Crystal; Method; Remark; ΔE for moving the solute from its most stable bulk Ag site to the segregation site (negative = downhill) [eV]
O diffusion along the Σ11 (113)[1-10] symmetric tilt grain boundary in fcc Ag; r²SCAN; this method missed its lab check; -0.48